DFT (PBE) run on LiNiVF6 (P42nm) finished: maximum atomic magnetic moment μ_max = 1.58 μ_B, magnetisation μ0M = 0.00 T, magnetic energy difference ΔE = E_other − EFM (lowest-energy other order) = -102.3 meV per magnetic atom